| Formula | System | Theory | Remark | Mean adsorption energy per H atom (H taken from gaseous ½ H2, negative if exothermic) [eV] |
|---|---|---|---|---|
| layer of atomic H on the stepped Mo(321) surface | H coverage of 10.8 atoms/nm² | r²SCAN+rVV10 on rescaled rev-vdW-DF2 geometries | the same calculation in rev-vdW-DF2 missed its lab check on pure metals | -0.84 |
| layer of atomic H on the Rh(111) surface | H coverage of 14.2 atoms/nm² | r²SCAN+rVV10 on rescaled rev-vdW-DF2 geometries | the same calculation in rev-vdW-DF2 missed its lab check on pure metals; the slab may have a lower magnetic state | -0.58 |
| layer of atomic H on the Ni/Si-terminated NiSi(111) surface | axes b < a < c, 10.4 H atoms/nm² | RPBE on rescaled rev-vdW-DF2 geometries | the same calculation in rev-vdW-DF2 missed its lab check on pure metals; metastable, as a structure with two adatoms bonded lies lower | -0.10 |
| layer of atomic H on the Ru/Si-terminated CsCl-type RuSi(110) surface | H coverage of 9.6 atoms/nm² | BEEF-vdW on rescaled rev-vdW-DF2 geometries | the same calculation in rev-vdW-DF2 missed its lab check on pure metals | 0.00 |